First-principles data

Calculations on Mn on C's site in 4H-SiC (P63mc) (4H polytype, quasi-cubic (k) C site, charge +2, 3 unpaired electrons, Mn relaxed off the site, like an interstitial beside a vacancy, no free-carrier scattering, 1e20 defects/cm³, averaged over directions) with PBEsol (partly with r2SCAN force constants) + T-matrix and Boltzmann transport (remark: the same calculation in r2SCAN missed its lab check on dopants that give free carriers; the defect's scattering is probably a little low; leaves out scattering by the defect's spin or reorientation; from a small supercell, whose images affect the defect strongly) yield a lattice thermal conductivity κ_L at 300 K including only the force-constant perturbation of the defect of 143 W/m-K. Calculations on Al-site Ga in AlN (uncharged defects, concentration 1×10^20 cm^-3) with r2SCAN + T-matrix and Boltzmann transport (remark: this method missed its lab check) yield a lattice thermal conductivity perpendicular to the c axis at 300 K of 186 W/m-K and a lattice thermal conductivity along the c axis at 300 K of 181 W/m-K. With PBEsol (partly with r2SCAN force constants) + T-matrix and Boltzmann transport, we obtain for Zn-site As in ZnInGaO₄ (R3m) (ordered cell, q = +3, no phonon-electron scattering, n_def = 1e20 cm⁻³, isotropic average) (remark: the same calculation in r2SCAN missed its lab check on dopants that give free carriers; the defect's scattering is probably a little low; the real, disordered material conducts heat much less well) a phonon thermal conductivity at 300 K with mean free paths limited to 20 nm by boundary scattering of 4.21 W/m-K, a phonon thermal conductivity at 300 K with mean free paths limited to 100 nm by boundary scattering of 6.69 W/m-K and a phonon thermal conductivity at 300 K with mean free paths limited to 1000 nm by boundary scattering of 11.1 W/m-K. Calculations on Ge on Al's site in alpha-Al2O3 (R-3c) (charge +1, no free-carrier scattering, 1e20 defects/cm³, averaged over directions) with r2SCAN + T-matrix and Boltzmann transport (remark: this method missed its lab check on dopants that give free carriers) yield a κ_L (300 K, defect mass perturbation only) of 34.1 W/m-K.